First-principles data

SnSi7C8 (space group Cm) / optB88-vdW (remark: doubtful: it includes the strain energy of another functional's geometry) / formation energy: -0.06 eV/atom
rhombohedral MnB2VO6 (space group No. 148) / GGA-PBEsol / formation energy: -2.24 eV/atom
trigonal Zr3CN2 (space group No. 164) / PET-OMAD-S (machine-learned potential) / formation energy: -1.67 eV/atom
Ti3NbSi8 (space group Cm) / LDA (remark: doubtful: it includes the strain energy of another functional's geometry) / formation energy: -0.61 eV/atom
Hg2ZnTe3 (space group P3m1) / AM05 / formation energy: -0.19 eV/atom
tetragonal SrCaMn2Bi4 (space group No. 99) / SevenNet-0 (machine-learned potential) (remark: not the ground state) / formation energy: -0.28 eV/atom
trigonal Pb2SnTi3O9 (space group No. 164) / r²SCAN / formation energy: -2.46 eV/atom
rhombohedral Cs2Ni3SnF12 (space group No. 166) / PBE+U / formation energy: -2.67 eV/atom
TaSbO5 (space group Pm) / GGA-PBEsol / formation energy: -2.05 eV/atom
tetragonal Sr2ZrHfO6 (space group No. 123) / GGA-PBE / formation energy: -3.32 eV/atom
Pb2SeTe (space group R-3m) / GGA-PBE / formation energy: -0.49 eV/atom
rhombohedral Fe2Pt2SnSb (space group No. 160) / PET-OMat-S (machine-learned potential) / formation energy: -0.14 eV/atom
orthorhombic Hf3SiO8 (space group No. 25) / GGA-PBE / formation energy: -3.11 eV/atom
tetragonal CrHfN2 (space group No. 123) / GGA-PBE / formation energy: -1.11 eV/atom
orthorhombic CdInGaSe4 (space group No. 16) / LDA / formation energy: -0.54 eV/atom
rhombohedral Ga2PBr (space group No. 160) / LDA / formation energy: -0.34 eV/atom
trigonal ScInGa2S6 (space group No. 164) / LDA (remark: doubtful: it includes the strain energy of another functional's geometry) / formation energy: -0.92 eV/atom
trigonal TiW2NbCo8 (space group No. 156) / GGA-PBE (remark: doubtful: it includes the strain energy of another functional's geometry) / formation energy: -0.08 eV/atom
orthorhombic Mg2RuO4 (space group No. 64) / GGA-PBEsol / formation energy: -1.77 eV/atom
tetragonal SnHfO4 (space group No. 109) / GGA-PBE / formation energy: -2.57 eV/atom
monoclinic ordered W0.5Mo0.5O3 (space group No. 4) / GGA-PBEsol / formation energy: -2.09 eV/atom
orthorhombic MgZn2Se3 (space group No. 71) / MACE-MPA-0 (machine-learned potential) / formation energy: -0.69 eV/atom
rhombohedral Ag5NCl2 (space group No. 166) / PET-OMat-S (machine-learned potential) / formation energy: 0.21 eV/atom
monoclinic YNbPdZn (space group No. 6) / revPBE (remark: doubtful: it includes the strain energy of another functional's geometry) / formation energy: -0.16 eV/atom